Computed values

GGA-PBEsol gives MgZn2Se3 [P3m1] an ε(0) of 9.3. GGA-PBE gives PbZrO3 [Amm2] (-0.8% uniaxial strain along [100]) an average electron effective mass of 0.36 m_0. GGA-PBE predicts that Mg2AsCl [P3m1] (+1.2% biaxial strain in the (0001) plane) has a theoretical VBM–CBM gap of 1.34 eV. optB88-vdW gives Ga4PAsSb2 [Cm] (-0.8% biaxial strain in the (001) plane) a mean atomic volume of 26.1 A^3/atom. GW (G0W0 from LDA) predicts that PbTiO3 [Amm2] (on the lattice of BaTiO3) has a theoretical lowest direct bandgap of 3.904 eV. r²SCAN gives AlGaN2 [P3m1] (-3% biaxial strain in the (11-20) plane, other dimensions held) a strain energy of 31.74 meV/atom and a half-trace of the in-plane stress tensor (compression negative) of -16.43 GPa. rev-vdW-DF2 predicts that PtPdSe3S [P21] has a minimum first-shell distance around Pd of 2.440 Å and a longest Pd bond length in the first coordination shell of 2.461 Å. PET-OMAD-S (machine-learned potential) gives CuPt-type InGaAs2 (-1.5% biaxial strain in the (0001) plane) a mean atomic volume of 25.0 A^3/atom.